First-principles data

Crystal  Symmetry  Theory  Result
Ba₃TaNb₄O₁₅ (barium tantalum niobium oxide)  P4/mbm  DFT (r2SCAN)  average QTAIM charge of Ba 1.63 e; average QTAIM charge of Ta 3.04 e; average QTAIM charge of Nb 2.81 e; average QTAIM charge of O -1.28 e
Zr-Ni-Al compound Zr₂Ni₂Al  P4/mbm  DFT (r2SCAN)  average QTAIM charge of Zr 1.47 e; average QTAIM charge of Ni -1.52 e; average QTAIM charge of Al 0.10 e
CrO(PO₄)  Pnma  r²SCAN+U  average QTAIM charge of Cr 2.22 e; average QTAIM charge of P 3.90 e; average QTAIM charge of O -1.22 e
Li-Mg-Pt-Zn compound Li₄MgPt₂Zn  P4̄m2  DFT (r2SCAN)  average QTAIM charge of Li 0.85 e; average QTAIM charge of Mg 1.45 e; average QTAIM charge of Pt -2.43 e; average QTAIM charge of Zn 0.03 e
La₂Pd₄CuSb₃ (lanthanum palladium copper antimonide)  P4̄m2  DFT (r2SCAN)  average QTAIM charge of La 1.62 e; average QTAIM charge of Pd -0.71 e; average QTAIM charge of Cu 0.01 e; average QTAIM charge of Sb -0.14 e
Ba-Cu-Ga compound Ba₃Cu₃Ga₈  Immm  DFT (r2SCAN)  average QTAIM charge of Ba 1.16 e; average QTAIM charge of Cu -0.32 e; average QTAIM charge of Ga -0.31 e
K₃La₂ScS₆ (potassium lanthanum scandium sulfide)  C2/m  r²SCAN+rVV10  average QTAIM charge of K 0.80 e; average QTAIM charge of La 1.91 e; average QTAIM charge of Sc 1.91 e; average QTAIM charge of S -1.36 e
Ti-Rh-Au compound Ti₂RhAu  P4/mmm  DFT (r2SCAN)  average QTAIM charge of Ti 1.32 e; average QTAIM charge of Rh -1.12 e; average QTAIM charge of Au -1.52 e
CuPdPtSe₄ (copper palladium platinum selenide)  Imma  DFT (r2SCAN)  average QTAIM charge of Cu 0.44 e; average QTAIM charge of Pd 0.32 e; average QTAIM charge of Pt 0.21 e; average QTAIM charge of Se -0.24 e
Sr-Pd-In compound SrPdIn  Pbcm  DFT (r2SCAN)  average QTAIM charge of Sr 1.32 e; average QTAIM charge of Pd -1.17 e; average QTAIM charge of In -0.15 e
Ca4AuSnN2  Amm2  DFT (r2SCAN)  average QTAIM charge of Ca 1.39 e; average QTAIM charge of Au -1.05 e; average QTAIM charge of Sn -0.52 e; average QTAIM charge of N -2.00 e
Nb-V-W compound NbV₃W₄  P4/mmm  DFT (r2SCAN)  average QTAIM charge of Nb 0.58 e; average QTAIM charge of V 0.75 e; average QTAIM charge of W -0.71 e
CrHfF₆ (chromium hafnium fluoride)  I4/mmm  r²SCAN+U  average QTAIM charge of Cr 1.67 e; average QTAIM charge of Hf 2.93 e; average QTAIM charge of F -0.77 e
La₆C₂NF₃  C2/m  DFT (r2SCAN)  average QTAIM charge of La 1.46 e; average QTAIM charge of C -2.07 e; average QTAIM charge of N -1.86 e; average QTAIM charge of F -0.91 e
Bi₆NbO₁₂ (bismuth niobium oxide)  R3̄  DFT (r2SCAN)  average QTAIM charge of Bi 1.99 e; average QTAIM charge of Nb 2.86 e; average QTAIM charge of O -1.23 e
NaSr₂AcTe₄ (sodium strontium actinium telluride)  P2/m  r²SCAN+rVV10  average QTAIM charge of Na 0.86 e; average QTAIM charge of Sr 1.48 e; average QTAIM charge of Ac 1.92 e; average QTAIM charge of Te -1.44 e